Simulation summary

formula & symmetry & system & method & remark & result & measured \\
\hline
rhombohedral CaSiF6 & R-3, rhombohedral & -1% axial strain in the [0001] direction & PBEsol & - & onset of the high-absorption region (α ≥ 10/μm) 8.868 eV; optical reflectivity at a wavelength of 589 nm 2.760 %; 589 nm refractive index 1.398; k (589 nm) 0.000; 193 nm refractive index 1.484; k (193 nm) 0.000 & - \\
monoclinic Ag6Si2O7 & P2/c, monoclinic & -1.5% axial strain in the [010] direction & r2SCAN & - & onset of the high-absorption region (α ≥ 10/μm) 2.211 eV; optical reflectivity at a wavelength of 589 nm 19.00 %; 589 nm refractive index 2.460; k (589 nm) 0.420; 193 nm refractive index 1.887; k (193 nm) 0.920 & - \\
Li3AsO4 & P-43n & - & PBEsol & - & onset of the high-absorption region (α ≥ 10/μm) 4.736 eV; optical reflectivity at a wavelength of 589 nm 8.976 %; 589 nm refractive index 1.855; k (589 nm) 0.000; 193 nm refractive index 1.953; k (193 nm) 0.771 & - \\
LaBi2O4Cl & P4/mmm & - & HISS & - & onset of the high-absorption region (α ≥ 10/μm) 4.534 eV; optical reflectivity at a wavelength of 589 nm 14.40 %; 589 nm refractive index 2.223; k (589 nm) 0.000; 193 nm refractive index 2.936; k (193 nm) 1.040 & - \\
tetragonal Ag3CuS2 & I41/a, tetragonal & - & HSE06 & - & onset of the high-absorption region (α ≥ 10/μm) 2.673 eV; optical reflectivity at a wavelength of 589 nm 28.58 %; 589 nm refractive index 3.294; k (589 nm) 0.091; 193 nm refractive index 2.002; k (193 nm) 1.735 & - \\
AuCl3 & P21/c & +2.25% biaxial strain in the (001) plane, other dimensions held & revPBE0 & - & onset of the high-absorption region (α ≥ 10/μm) 3.562 eV; optical reflectivity at a wavelength of 589 nm 12.91 %; 589 nm refractive index 2.121; k (589 nm) 0.000; 193 nm refractive index 1.531; k (193 nm) 1.206 & - \\
trigonal Li3AgLu4Se8 & P-3m1, trigonal & - & r2SCAN & - & onset of the high-absorption region (α ≥ 10/μm) 2.759 eV; optical reflectivity at a wavelength of 589 nm 24.84 %; 589 nm refractive index 2.985; k (589 nm) 0.076; 193 nm refractive index 2.422; k (193 nm) 1.779 & - \\
rhombohedral Ba3ZnSe4 & R-3c, rhombohedral & +1.6% axial strain in the [0001] direction & MS-B86bl & - & onset of the high-absorption region (α ≥ 10/μm) 3.345 eV; optical reflectivity at a wavelength of 589 nm 18.73 %; 589 nm refractive index 2.526; k (589 nm) 0.000; 193 nm refractive index 1.873; k (193 nm) 2.015 & - \\
cubic Ba2MgSeO6 & Fm-3m, cubic & (001) plane strained biaxially by +2.4% & HSE06 & - & onset of the high-absorption region (α ≥ 10/μm) 4.707 eV; optical reflectivity at a wavelength of 589 nm 11.21 %; 589 nm refractive index 2.007; k (589 nm) 0.000; 193 nm refractive index 2.070; k (193 nm) 0.029 & - \\
rhombohedral K5H4Br & R-3m, rhombohedral & - & WC & - & onset of the high-absorption region (α ≥ 10/μm) 3.551 eV; optical reflectivity at a wavelength of 589 nm 8.067 %; 589 nm refractive index 1.793; k (589 nm) 0.000; 193 nm refractive index 1.505; k (193 nm) 0.595 & - \\
orthorhombic Pd3ZnO6 & Cmmm, orthorhombic & -1.5% axial strain in the [010] direction & CAM-B3LYP & - & onset of the high-absorption region (α ≥ 10/μm) 4.557 eV; optical reflectivity at a wavelength of 589 nm 21.52 %; 589 nm refractive index 2.731; k (589 nm) 0.000; 193 nm refractive index 2.961; k (193 nm) 2.137 & - \\
BeCd2HgS4 & I-42m & - & PBEsol & - & onset of the high-absorption region (α ≥ 10/μm) 2.510 eV; optical reflectivity at a wavelength of 589 nm 24.96 %; 589 nm refractive index 2.972; k (589 nm) 0.259; 193 nm refractive index 2.205; k (193 nm) 1.898 & - \\
orthorhombic SnO2 & Ama2, orthorhombic & - & mBJ & - & onset of the high-absorption region (α ≥ 10/μm) 4.829 eV; optical reflectivity at a wavelength of 589 nm 4.192 %; 589 nm refractive index 1.515; k (589 nm) 0.000; 193 nm refractive index 1.349; k (193 nm) 0.525 & SnO2 (P42/mnm): refractive index 1.997 (at 589 nm) \\
FrNa2LiCu2P2 & C2/m & at 2 GPa & HSE06 & - & onset of the high-absorption region (α ≥ 10/μm) 1.896 eV; optical reflectivity at a wavelength of 589 nm 34.21 %; 589 nm refractive index 3.614; k (589 nm) 0.826; 193 nm refractive index 1.357; k (193 nm) 1.711 & - \\
trigonal ordered Sc0.5Ga0.5Y3N4 & P3m1, trigonal & - & SOGGA11-X & - & onset of the high-absorption region (α ≥ 10/μm) 4.063 eV; optical reflectivity at a wavelength of 589 nm 15.72 %; 589 nm refractive index 2.314; k (589 nm) 0.000; 193 nm refractive index 2.648; k (193 nm) 0.919 & - \\
tetragonal WO3 & P4/ncc & +0.75% uniaxial strain along [001] & r2SCAN & - & onset of the high-absorption region (α ≥ 10/μm) 2.296 eV; 589 nm refractive index 2.995; 193 nm refractive index 1.236; k (193 nm) 1.121 & unstrained WO3 (P21/c): refractive index 2.3 \\
GeS & P4/nmm & - & LDA & doubtful & onset of the high-absorption region (α ≥ 10/μm) 0.688 eV; optical reflectivity at a wavelength of 589 nm 65.38 %; 589 nm refractive index 5.639; k (589 nm) 4.590; 193 nm refractive index 1.131; k (193 nm) 1.919 & GeS (Pnma): refractive index 3.5 (single crystal, 298 K, zero-frequency limit, electronic part only) \\
hexagonal ordered Cs0.5Rb0.5LaO2 & P-6m2, hexagonal & -3% axial strain in the [1-100] direction & LAK & - & onset of the high-absorption region (α ≥ 10/μm) 4.625 eV; optical reflectivity at a wavelength of 589 nm 10.81 %; 589 nm refractive index 1.980; k (589 nm) 0.000; 193 nm refractive index 2.308; k (193 nm) 0.827 & - \\
Rb3CoH6 & Fm-3m & -1.2% biaxial strain in the (111) plane & HSE06 & - & onset of the high-absorption region (α ≥ 10/μm) 5.280 eV; optical reflectivity at a wavelength of 589 nm 8.330 %; 589 nm refractive index 1.811; k (589 nm) 0.000; 193 nm refractive index 1.935; k (193 nm) 1.163 & - \\
tetragonal In2Te3 & I41md, tetragonal & - & PBEsol & - & onset of the high-absorption region (α ≥ 10/μm) 2.095 eV; optical reflectivity at a wavelength of 589 nm 32.03 %; 589 nm refractive index 3.538; k (589 nm) 0.477; 193 nm refractive index 1.198; k (193 nm) 2.035 & - \\
β-WSi2 & - & +2% [0001] uniaxial strain, lateral dimensions fixed & r2SCAN & - & onset of the high-absorption region (α ≥ 10/μm) 1.252 eV; optical reflectivity at a wavelength of 589 nm 56.70 %; 589 nm refractive index 6.023; k (589 nm) 2.513; 193 nm refractive index 2.560; k (193 nm) 3.456 & unstrained WSi2 (C11b, I4/mmm): refractive index 1.073 (single crystal, at 193.7 nm, along c, reflectivity and ellipsometry) \\
orthorhombic CuCd2GaSe4 & Pmn21, orthorhombic & - & r2SCAN & - & onset of the high-absorption region (α ≥ 10/μm) 2.211 eV; optical reflectivity at a wavelength of 589 nm 26.38 %; 589 nm refractive index 3.067; 193 nm refractive index 2.117; k (193 nm) 1.775 & - \\
orthorhombic AgGaO2 & Pna21, orthorhombic & (100) plane strained biaxially by +1% & HSE06 & - & onset of the high-absorption region (α ≥ 10/μm) 3.621 eV; optical reflectivity at a wavelength of 589 nm 15.52 %; 589 nm refractive index 2.283; k (589 nm) 0.177; 193 nm refractive index 1.999; k (193 nm) 0.571 & - \\
tetragonal ordered Ba0.5Sr0.5CuSeF & P4mm, tetragonal & - & PBEsol & - & onset of the high-absorption region (α ≥ 10/μm) 2.500 eV; optical reflectivity at a wavelength of 589 nm 24.58 %; 589 nm refractive index 2.940; k (589 nm) 0.260; 193 nm refractive index 2.310; k (193 nm) 2.147 & - \\
tetragonal Li3BiSe4 & I-42m, tetragonal & - & PBEsol & - & onset of the high-absorption region (α ≥ 10/μm) 0.979 eV; optical reflectivity at a wavelength of 589 nm 23.85 %; 589 nm refractive index 2.051; k (589 nm) 1.210; 193 nm refractive index 2.349; k (193 nm) 1.390 & - \\
monoclinic TiSeS4 & P2/m, monoclinic & (100) plane strained biaxially by -3.6% & TASK & - & onset of the high-absorption region (α ≥ 10/μm) 1.344 eV; optical reflectivity at a wavelength of 589 nm 44.05 %; 589 nm refractive index 2.933; k (589 nm) 2.345; 193 nm refractive index 1.129; k (193 nm) 2.576 & - \\
triclinic BaAg2SnSe3Te & P1, triclinic & - & MS-B86bl & - & onset of the high-absorption region (α ≥ 10/μm) 1.911 eV; optical reflectivity at a wavelength of 589 nm 28.62 %; 589 nm refractive index 3.197; k (589 nm) 0.548; 193 nm refractive index 1.458; k (193 nm) 1.922 & - \\
trigonal Na2TeF6 & P-31c, trigonal & - & HSE06 & - & onset of the high-absorption region (α ≥ 10/μm) 5.182 eV; optical reflectivity at a wavelength of 589 nm 5.035 %; 589 nm refractive index 1.579; k (589 nm) 0.000; 193 nm refractive index 2.037; k (193 nm) 1.303 & - \\
triclinic Te2O3F2 & P-1, triclinic & - & rev-vdW-DF2 & - & onset of the high-absorption region (α ≥ 10/μm) 3.531 eV; optical reflectivity at a wavelength of 589 nm 16.83 %; 589 nm refractive index 2.391; k (589 nm) 0.000; 193 nm refractive index 2.127; k (193 nm) 1.469 & - \\
monoclinic RuO4 & C2/c, monoclinic & under an applied pressure of 1.5 GPa & HLE17 & - & onset of the high-absorption region (α ≥ 10/μm) 2.673 eV; optical reflectivity at a wavelength of 589 nm 24.26 %; 589 nm refractive index 2.941; k (589 nm) 0.000; 193 nm refractive index 1.374; k (193 nm) 1.351 & - \\
monoclinic Pb2HgO2Cl2 & C2/m, monoclinic & (010) plane strained biaxially by +1.2% & DSH & - & onset of the high-absorption region (α ≥ 10/μm) 4.588 eV; optical reflectivity at a wavelength of 589 nm 13.75 %; 589 nm refractive index 2.179; k (589 nm) 0.000; 193 nm refractive index 2.573; k (193 nm) 1.356 & - \\
N & Immm & at 4.5 GPa & LAK & - & onset of the high-absorption region (α ≥ 10/μm) 7.846 eV; optical reflectivity at a wavelength of 589 nm 4.658 %; 589 nm refractive index 1.550; k (589 nm) 0.000; 193 nm refractive index 1.753; k (193 nm) 0.000 & N2 (solid) at ambient pressure: refractive index 1.22 (4 K) \\